Calculated properties

harmonic transition-state theory on rev-vdW-DF2 run on reaction MoCp(CO)2(NO)* → Mo(CO)2(NO)* + (Cp)* on Mo(321) precovered with 1.8 (Cp) per nm², slab area 1.67 × 10⁻¹⁴ cm² per cell (remark: this method missed its lab check on clean surfaces' barriers; the barrier may be far too high, as the path may not begin at the reactant's lowest pose; may be too fast, as any rise to the separated fragments isn't counted) finished: log10 of the reaction probability per collision from the gas (300 °C, if the layer doesn't block it) = 0.0
HSE06-D3(BJ)//r2SCAN+rVV10 with a ωB97M-V cluster correction run on otherwise H-covered Ge(001) with a (2×1) reconstruction, reaction C2H2(g) → C2H2* (addition to dangling bonds; one C atom bonds to each site) at the two atoms of one dimer (bare Ge and bare Ge), slab model with a 2.56 nm² lateral cell (remark: r2SCAN+rVV10 missed its lab check on barriers) finished: activation barrier (from the adsorbed state) = 0.48 eV, transition-state energy (relative to the separated reactants) = -0.06 eV, reverse barrier = 2.00 eV
a collision-limit estimate on ωB97M(2)//PBE0-D3(BJ) run on gas-phase reaction ZnCl(hfac) → ZnCl + hfac, hfac: hexafluoroacetylacetonato (remark: not checked against measurements) finished: log10 of an upper bound on the high-pressure rate constant in s⁻¹ (200 °C) = -26.5, log10 of an upper bound on the high-pressure rate constant in s⁻¹ (300 °C) = -18.4, log10 of an upper bound on the high-pressure rate constant in s⁻¹ (400 °C) = -12.8
RPBE//rev-vdW-DF2 run on Pt3I8 (space group P4_12_12) (remark: not checked against measurements) finished: harmonic free energy of formation at 200 °C (from solid Pt and I2 gas at 1 bar) = 0.158 eV/atom, harmonic free energy of formation at 300 °C (from solid Pt and I2 gas at 1 bar) = 0.215 eV/atom, harmonic free energy of formation at 400 °C (from solid Pt and I2 gas at 1 bar) = 0.271 eV/atom
HSE06 at r2SCAN's lattice run on c-silicon, Mg_Si, -2 charge state, Td symmetry finished: mean distance from Mg to 4 Si neighbours (for the defect's Mg, 64-site cell, one k-point) = 2.487 Å
hybrid DFT (HSE06) run on 3R-molybdenum disulfide (space group R3m), F_S, Wyckoff 3a site, 3-fold coordinated by Mo, mean neighbour distance 2.40 Å (remark: this method missed its lab check) finished: highest stable charge = 1 e
r2SCAN + T-matrix and Boltzmann transport run on cubic gallium antimonide, B_Ga, electrically neutral, 1x10^20 defects/cc (remark: this method missed its lab check) finished: lattice thermal conductivity at 200 K = 37.1 W/(m K), lattice thermal conductivity at 400 K = 19.7 W/(m K), lattice thermal conductivity at 600 K = 12.9 W/(m K)
r2SCAN-D4/SMD//B3LYP-D4 run on aqueous-phase reaction between HF and Si(OH)(OSiH3)2(NHSiH3) forming SiH3(OH) and SiF(OH)(OSiH3)(NHSiH3), non-ionized species at 1 mol·L⁻¹ in pure water, solvent not modeled explicitly (remark: checked against only a few measurements; the continuum hydrates HF too weakly) finished: Gibbs energy of reaction at 25 °C = -32.4 kJ/mol
DFT (r2SCAN) run on F on O's site in amorphous In-Ga-Zn oxide (In:Ga:Zn = 1:2:1), Fermi level at the conduction band minimum, against ½F2 and ½O2 (remark: a learned potential made the glass; not checked against measurements; some of its traps are shallow in r2SCAN, and may ionise in a larger cell) finished: standard deviation over sites of the formation energy (charge -1) = 0.33 eV
hybrid DFT (HSE06) run on monoclinic (P21/c) ZrO2 with Ca on 3.12% of the cation sites, compensating vacancies on 1.56% of the O sites and uncompensated vacancies on 1.56% of the O sites, stress-free, one quasi-random Zr31CaO62 cell (remark: not checked against measurements) finished: calculated band gap (counting any defect levels) = 2.44 eV
rev-vdW-DF2 with spin-orbit coupling run on monolayer WS2 sandwiched between two MoS2 monolayers in the AbA BaB AbA configuration, stacking written from the bottom layer up, anion sites capitalized, lattice mismatch fully accommodated by strain (remark: not checked against measurements) finished: share of the conduction band minimum on layer 2 from the bottom = 42 %, share of the conduction band minimum on layer 3 from the bottom = 29 %
DFT (r2SCAN) run on InGaZnO4 (amorphous), O atom (bonded to 1 In, 1 Ga and 1 Zn; 3.18 Å from the defect) at an O vacancy holding one H (charge -1; as H on metal; the missing O was bonded to 2 In, 1 Ga and 1 Zn; nearest metals In at 1.6 Å, In at 2.0 Å, Zn at 2.2 Å, Ga at 3.3 Å and Ga at 3.4 Å) (remark: not checked against measurements; a learned potential made the glass; metals trap two of the electrons, and in HSE06 such forms are almost never as stable as charge +1; without the cell's charged background, about 0.2 eV higher per unit of positive charge; with the core hole its sign may differ) finished: initial-state O 1s binding-energy shift (relative to its element's mean in the defect-free film) = -0.06 eV, initial-state O 1s binding-energy shift (relative to the same atom without the defect) = 0.10 eV
DD-PBE0 on HSE06 geometries run on alpha-quartz silica, Re_Si, charge -1, spin 2, about C2 symmetry, nucleus: O with 1 Si at 1.58 Å and 1 Re at 1.97 Å, 1.97 Å from the atom with the most spin, mean of 2 alike (remark: the ground state is unsure) finished: isotropic ¹⁷O hyperfine coupling a = -4.56 MHz, axial ¹⁷O hyperfine coupling b (A∥ = a + 2b) = 2.42 MHz, quadrupole coupling eQVzz/h of ¹⁷O = -3.92 MHz, net spin on the atom (in its Voronoi cell) = 0.165 electrons
harmonic transition-state theory on optB88-vdW//rev-vdW-DF2 run on surface reaction CH3C(C)CH* + O* ⟶ CH3C(C)C* + OH* on the Ru(0001) slab (remark: the same calculation in rev-vdW-DF2 missed its lab check on barriers) finished: log10 of the forward rate constant in s⁻¹ (200 °C, per site at unit coverages) = -4.6, log10 of the forward rate constant in s⁻¹ (300 °C, per site at unit coverages) = -1.5, log10 of the forward rate constant in s⁻¹ (400 °C, per site at unit coverages) = 0.8, log10 of the backward rate constant in s⁻¹ (300 °C, per site at unit coverages) = 5.4
ωB97M-V//PBE0-D3(BJ) run on gas-phase reaction RhCp(CO)2 + NH3 → Rh(NH2)(CO)2 + CpH (remark: not checked against measurements) finished: reaction enthalpy at 298 K = 188.1 kJ/mol, Gibbs energy of reaction at 298 K and 1 bar = 179 kJ/mol, Gibbs energy of reaction at 500 K and 1 bar = 172 kJ/mol, Gibbs energy of reaction at 700 K and 1 bar = 165 kJ/mol
r2SCAN-D4/SMD//B3LYP-D4 run on Ge–H bond oxidation in GeH(GeH3)2-H (germanium cluster model) by aqueous H2O2, single-step oxidation in 1 M etchant, 2 extra water molecules treated explicitly (remark: this method missed its lab check; B3LYP-D4 and ωB97M-V disagree, so the saddle may be misplaced; ωB97M-V's barriers for Ge and SiGe are far above those from measured etch rates) finished: Gibbs energy barrier at 25 °C (largest rise from the reactants or any minimum reached first) = 85.9 kJ/mol, log10 of the Eyring rate per bond in s⁻¹ (25 °C, 1 mol/L of etchant) = -2.3
r2SCAN+rVV10 run on amorphous Si3N4 with 4.3×10¹⁴ cm⁻² NH2 and 4.3×10¹⁴ cm⁻² NH, tetrakis(dimethylamido)hafnium adsorbed on a full inhibitor layer of butanoic acid (bound by nPrCOOH + NH2* → C4H7O2* + NH3; 4.3 per nm²), 1.16 nm² of surface per supercell (remark: one patch of a glass that a learned potential made; the slab has a lower form) finished: shortest distance from the molecule's Hf to an inhibitor's H = 3.34 Å, height of the precursor's Hf above the undisturbed layer's top heavy atom = 2.2 Å, net Bader charge of the adsorbed molecule = 0.02 e
ωB97M-V/C-PCM//B3LYP-D4 with no outer waters run on reaction [TeOF(OH)4]⁻ + HF ⇌ [TeOF2(OH)3]⁻ + H2O in aqueous solution (remark: not checked against measurements, and ωB97M-V/SMD's mean absolute error on binding constants is 8.1 log units) finished: log10 of the equilibrium constant at 25 °C = 5.1
ωB97M-V/SMD//B3LYP-D4 with 12 explicit outer waters plus a DLPNO-CCSD(T) correction found without them run on aqueous-phase conversion of [VO(O2)2(H2O)]⁻ to [VO(O2)2(OH)]²⁻ with release of H⁺, ligand, in any protonation state: peroxide (remark: the same calculation in ωB97M-V/SMD missed its lab check; the method's mean absolute error on like measurements is 1.9 log units; a large T1 diagnostic) finished: pKa at 25 °C = 11.3
r2SCAN + spin-orbit coupling + Boltzmann transport with a constant mean free path run on Pt3Ga7 (space group Im-3m), r2SCAN structure (remark: not checked against measurements) finished: transverse orbital magnetoresistance Δρ/ρ (averaged over three axes, with field times mean free path at 100 T nm) = 3.4 %, transverse orbital magnetoresistance Δρ/ρ (averaged over three axes, with field times mean free path at 1000 T nm) = 59 %, longitudinal orbital magnetoresistance Δρ/ρ (averaged over three axes, with field times mean free path at 100 T nm) = 1.9 %, longitudinal orbital magnetoresistance Δρ/ρ (averaged over three axes, with field times mean free path at 1000 T nm) = 31 %
r2SCAN+rVV10 run on hydrogenated amorphous carbon (a-C:H) with 36% H (modelled as C96H54), one NH3 molecule, at one cell's lowest site, centred 2.67 Å from the nearest atom of the undisturbed glass, closest contact H to H 2.36 Å (remark: not checked against measurements; the glass is a bond-switching model; for the intact gas, which may also react with the glass) finished: solution energy (from the free gas, negative if bound) = -0.48 eV, zero-point correction to the solution energy = 0.04 eV
harmonic transition-state theory on r2SCAN+rVV10//rev-vdW-DF2 run on surface reaction CH3CHCH_ads → CH3CCH_ads + H_ads on CoAl(110), Al/Co termination (remark: the same calculation in rev-vdW-DF2 missed its lab check on barriers; the slab's lower magnetic state isn't used) finished: log10 of the forward rate constant in s⁻¹ (200 °C) = 8.4, log10 of the forward rate constant in s⁻¹ (300 °C) = 9.2, log10 of the forward rate constant in s⁻¹ (400 °C) = 9.8, log10 of the backward rate constant in s⁻¹ (300 °C, per site at unit coverages) = -0.5
ωB97M-V/C-PCM//B3LYP-D4 run on wet-etch step in which HF and H3O⁺ in water jointly break the V-O bond of the V2O5 cluster model VO(OH)2-OVO(OH)2, pathway with the new ligand coordinating to the metal first, 3 additional explicit waters, preformed etchant complex at 1 mol/L (remark: this method missed its lab check; includes the metal's uptake of water; the metal may hold too few waters; forms with a further bridge, which can be much lower, were left out) finished: Gibbs energy of the reactant complex relative to the separated reactants (25 °C) = 50.0 kJ/mol, Gibbs energy of the first transition state relative to the separated reactants (V-F forms and H transfer, 25 °C) = 47.9 kJ/mol, Gibbs energy of the first intermediate relative to the separated reactants (with the bond whole and a new group other than water on the metal, 25 °C) = 20.7 kJ/mol, Gibbs energy of the second transition state relative to the separated reactants (H transfer, 25 °C) = 43.8 kJ/mol, Gibbs energy of the second intermediate relative to the separated reactants (with the bond whole and a new group other than water on the metal, 25 °C) = 40.7 kJ/mol, Gibbs energy of the third transition state relative to the separated reactants (V-O breaks, 25 °C) = 56.9 kJ/mol
RPBE//rev-vdW-DF2 run on SiCl2N(C(CH3)(NCH(CH3)2))(CH(CH3)2) adsorbed on Si-terminated CoSi2(111) (remark: the same calculation in rev-vdW-DF2 missed its lab check) finished: formation energy (against CH4(g), NH3(g), SiH4(g), HCl(g) and H2(g)) = 6.97 eV